Computed values

sphalerite zinc monoselenide, Sn-on-Zn substitution (Sn_{Zn}), charge state +2
functional: HSE
distance from Sn to Se (the 4 nearest Se): 2.55 Å
stretching force constant between Sn and Se (the 4 nearest Se): 7.2 eV/Å²